Simulation summary

EuZnSbF, thin (100)-oriented layer, roughly 8 Å in thickness, outermost Sb sites occupied by P; HSE; IP 3.0 eV
monoclinic InSb5Se4Te5 [Cm]; MACE-MPA-0+D3(BJ) (machine-learned potential); isotropic shear modulus μ (Hill approximation) 14.86 GPa; VRH Young's modulus 38.57 GPa; VRH Poisson's ratio 0.297
tetragonal KNa2NiO2 [I4/mmm]; HISS; mean atomic volume 16 Å³/atom
tetragonal CaScPt2Al [I-4m2], (100) face, d_slab = 10.4 Å; r²SCAN; calculated bandgap energy 0.0 eV
C3N [Cmmm]; r2SCAN+D4; calculated HOMO-LUMO energy gap ΔEHL 0.020 eV
BaTiO3 [Amm2], Rb substituting for Ba, 1 in 8; revPBE0; calculated HOMO-LUMO energy gap ΔEHL 0.000 eV; max. atomic spin moment ms 0.144 μ_B
Ga3Al2PAs4 [Cm]; GGA-PBEsol; compression modulus 73 GPa
La4N2O, (11-20) film, about 9 Å thick (on the ordered crystal's own axes); HSEsol; calculated bandgap energy 0.0 eV